First-principles data

[GFN1-xTB (tight binding)] trigonal Ti₂Se₃ (P3̄1c, #163) (remark: doubtful: it relaxed to a cell whose proportions differ from the given one's by over 8%): density of states within about 0.4 eV of the Fermi level = 2.765 states/eV per atom
[r2SCAN] monoclinic Hf₂InTe₄ (P2/m, #10), neutral In-on-Hf antisite defect (site 2 of 2), 28-atom host supercell: density of states within about 0.4 eV of the Fermi level = 0.315 states/eV per atom
[TM] tetragonal TiNi₂Si₃ (I4/mmm, #139): density of states within about 0.4 eV of the Fermi level = 0.454 states/eV per atom
[optB88-vdW] Ca2PtPd3Ga4 (C222), Si substituting for Ga (site 2 of 3), 1 in 12: density of states within about 0.4 eV of the Fermi level = 0.449 states/eV per atom
[PBEsol] rhombohedral AgInSe₂ (R3̄m, #166), Pb substitutional on In, site fraction 1/7: density of states within about 0.4 eV of the Fermi level = 0.347 states/eV per atom
[r2SCAN+rVV10] orthorhombic Zr₃Ti₃C₂N₄ (Pmm2, #25), Hf substitutional on Zr (next to 6 N), 16.7% Hf substitution: density of states within about 0.4 eV of the Fermi level = 0.330 states/eV per atom
[vdW-DF-cx] tetragonal AgGa₆Sn (P4/mmm, #123): density of states within about 0.4 eV of the Fermi level = 0.365 states/eV per atom
[GFN1-xTB (tight binding)] GeSi7C2 (R3m): density of states within about 0.4 eV of the Fermi level = 0.089 states/eV per atom
[r2SCAN+SOC] tetragonal Sc₅As₄S (I4/m, #87): density of states within about 0.4 eV of the Fermi level = 0.237 states/eV per atom
[r2SCAN] monoclinic LaPd₅Ag₂ (C2/m, #12), Au substitutional on Pd (next to 4 Ag, 2 La and 6 Pd), site fraction 1/20: density of states within about 0.4 eV of the Fermi level = 0.233 states/eV per atom
[PBEsol] tetragonal VNbO₄ (I4̄m2, #119), S substitutional on O (next to 1 Nb and 2 V), site fraction 1/20: density of states within about 0.4 eV of the Fermi level = 0.522 states/eV per atom, spin polarisation near the Fermi level = 85.37 %, net spin moment of the cell = 9.278 μB, largest spin moment on one atom = 1.431 μB
[HISS] Cs2Fe4SbP3 (Amm2): density of states within about 0.4 eV of the Fermi level = 0.340 states/eV per atom
[PBEsol] D88 Ti₅Si₃, C substitutional on Si, 16.7% C substitution: density of states within about 0.4 eV of the Fermi level = 0.692 states/eV per atom
[optB88-vdW] cubic MgRh₂ (Fd3̄m, #227), In substitutional on Mg, site fraction 1/8: density of states within about 0.4 eV of the Fermi level = 1.009 states/eV per atom
[HISS] hexagonal Ta₂PdAl₃ (P6₃/mmc, #194): density of states within about 0.4 eV of the Fermi level = 0.283 states/eV per atom
[HSE12s] Zr5CdPb3 (P63/mcm): density of states within about 0.4 eV of the Fermi level = 0.640 states/eV per atom
[r2SCAN] B20 NiSi, Nb substitutional on Si, site fraction 1/16: density of states within about 0.4 eV of the Fermi level = 0.394 states/eV per atom
[HSE06] Ru6NiCu2Al5 (P4mm), Fe substituting for Ru (site 3 of 6), 16.7% Fe (remark: doubtful: the cells may be in different spin or electronic states, so their differences needn't come from the stated change): density of states within about 0.4 eV of the Fermi level = 0.397 states/eV per atom, net spin moment of the cell = 6.117 μB
[r2SCAN] tetragonal CsRbCd₂Sb₂ (P4mm, #99), Si substitutional on Sb (site 1 of 2), site fraction 1/8: density of states within about 0.4 eV of the Fermi level = 0.250 states/eV per atom
[PBEsol] LaNiP (P63/mmc): density of states within about 0.4 eV of the Fermi level = 0.587 states/eV per atom
[r2SCAN] tetragonal Fe₄Co₇Pt₃ (P4mm, #99), Ag substitutional on Fe (site 1 of 4), 25% Ag substitution: density of states within about 0.4 eV of the Fermi level = 0.583 states/eV per atom, spin polarisation near the Fermi level = -55.02 %, net spin moment of the cell = 23.22 μB, largest spin moment on one atom = 3.035 μB
[PBEsol] cubic FeV₂O₄ (Fd3̄m, #227), Mn substitutional on vanadium, site fraction 1/8: density of states within about 0.4 eV of the Fermi level = 0.719 states/eV per atom, spin polarisation near the Fermi level = 83.74 %, net spin moment of the cell = 1.868 μB, largest spin moment on one atom = 3.765 μB
[r2SCAN+D3(BJ)] trigonal W₂V₂S₇Se (P3m1, #156), neutral vanadium-on-W antisite defect (site 2 of 2), 36-atom host supercell: density of states within about 0.4 eV of the Fermi level = 0.215 states/eV per atom, spin polarisation near the Fermi level = -23.55 %, net spin moment of the cell = 5.691 μB, largest spin moment on one atom = 0.950 μB
[PBEsol] hexagonal Pt₃In₂ (P6₃/mmc, #194), Sr substitutional on In (site 1 of 3), site fraction 1/16: density of states within about 0.4 eV of the Fermi level = 0.257 states/eV per atom